- gas-phase dissociative attachment (e + Co(NH2) → NH2 + Co⁻): r2SCAN-D4//ωB97X-D3(BJ) (remark: not checked against measurements) thermochemical threshold energy at 0 K 1.87 eV
- Mo [Im-3m], zinc replacing molybdenum at the pure screw (1/2)⟨111⟩ dislocation, Burgers vector 1/2⟨111⟩, line along ⟨111⟩, one defect per 8.1 Å of line: r2SCAN on PBEsol geometries (remark: this method missed its lab check in other metals) binding energy to the dislocation (positive if they attract) 0.63 eV
- S substituting for Sc at the coincidence interface of Al3Sc(111) with Si-terminated 3C-SiC(111), one solute atom per 1.16 nm², matched at 4:13 surface cells, rotated by 13.9°, SiC strained by 4.1% and 4.1%: RPBE (remark: not checked against measurements; an idealized interface, with no sites tried inside the SiC) segregation energy from a substitutional site in bulk Al3Sc (negative if bound) (most stable site) -2.05 eV
- Al7BN8 [Cm], Ti on the B site (Ti_{B}), an ordered alloy: DD-RSH-CAM (remark: this method missed its lab check on levels) zero phonon line (hole capture at charge 0) 3.41 eV, relaxation energy (hole capture at charge 0) 0.99 eV, mean phonon energy (hole capture at charge 0) 84 meV, lower bound on the Huang Rhys factor (hole capture at charge 0) 11.8, classical barrier to nonradiative capture (hole capture at charge 0) 1.47 eV, emission peak if radiative (hole capture at charge 0) 2.42 eV
- Si-N bond breaking by H2O (aqueous, Si3N4 cluster model Si(NH2)(OH)2-NH2), 3 further explicit waters, in pure water, a second alternative to the lowest path found, associative path: ωB97M-V/C-PCM//B3LYP-D4 (remark: this method missed its lab check; ωB97M-V's Si-N barriers are far below those from measured etch rates) Gibbs energy barrier at 25 °C (largest rise from the reactants or any minimum reached first) 71.2 kJ/mol
- gas-phase dissociative attachment of an electron to [GaF3]2 (ionic fragment: GaF3⁻, neutral fragment: GaF3): r2SCAN-D4//ωB97X-D3(BJ) (remark: not checked against measurements) thermochemical threshold energy at 0 K -0.12 eV
- otherwise H-terminated Si(001)-2×1, band of the antisymmetric Ge-H stretch of GeH3 bonded to Ge (2 modes per cell) at the reacting site after the step GeH4(g) → GeH3* + H* (at the two atoms of one dimer (bare Si and bare Ge)), 2.4 nm² cell: DFT (PBEsol) (remark: not checked against measurements; the product may have lower forms; rough, from few k-points) infrared intensity (per cell, summed over both in-plane directions) 190 km/mol
- the reaction SiH3N(CH3)2* → N(CH3)2* + SiH3* on Si-terminated IrSi(011) (axes b < a < c) precovered with 3.8 PF3 per nm², 1.57 nm² cell: RPBE//rev-vdW-DF2 (remark: only an estimate, as no saddle converged) energy of the transition state relative to the gas-phase reactant 2.04 eV
- gaseous CrO2Cl2, name: dichlorodioxochromium: binary-encounter-Bethe (BEB) theory on Hartree-Fock orbitals with an ωB97M-V threshold (remark: not checked against measurements; its ionization threshold is unsure; Hartree-Fock's electronic state may differ from DFT's) total electron-impact ionization cross section at 200 eV 8.79 Å², total electron-impact ionization cross section at 500 eV 5.43 Å², total electron-impact ionization cross section at 1000 eV 3.37 Å²
- amorphous Al2O3 with 7.2 OH per nm², Mo(CO)6 adsorbed on a full inhibitor layer of acetic acid (bound by AcOH + OH* → C2H3O2* + H2O; 5.4 per nm²), 1.11 nm² cell, gas at 10 Pa: transition-state theory on rev-vdW-DF2//r2SCAN+rVV10 (remark: not checked against measurements; one patch of a glass that a learned potential made; the reference layer relaxed to a lower form; the slab has a lower form; with estimated vibrations) log10 of the equilibrium fractional coverage by the intact molecule, ignoring reactions (250 °C) -9.5
- non-crystalline In–Ga–Zn oxide with [In]:[Ga]:[Zn] = 5:1:3, O atom (bonded to 3 In and 1 Zn; 2.40 Å from the defect) at an O vacancy (charge +2; the missing O was bonded to 3 In; nearest metals In at 2.3 Å, In at 2.6 Å, In at 2.6 Å, Zn at 2.9 Å and In at 2.9 Å): DFT (r2SCAN) (remark: such values missed their lab check; a learned potential made the glass) quadrupole coupling C_Q of ¹⁷O 1.99 MHz, field-gradient asymmetry η 0.19
- amorphous InGaZnO4, Zn atom (neighbours O at 1.88, 1.92, 1.98 and 2.18 Å; nearest metal In at 3.00 Å; 1.92 Å from the defect) at an O vacancy (charge +1; the missing O was bonded to 1 In and 3 Zn; nearest metals Zn at 1.9 Å, Zn at 2.0 Å, In at 2.2 Å, Zn at 2.4 Å and Ga at 3.4 Å): DFT (r2SCAN) (remark: not checked against measurements; a learned potential made the glass; it may ionize in a larger cell; the isotropic part lacks core polarization; this form is never the stable one in HSE06) isotropic ⁶⁷Zn hyperfine coupling 33.3 MHz, principal ⁶⁷Zn hyperfine value (smallest in size) 31.7 MHz, principal ⁶⁷Zn hyperfine value (middle in size) 31.9 MHz, principal ⁶⁷Zn hyperfine value (largest in size) 36.3 MHz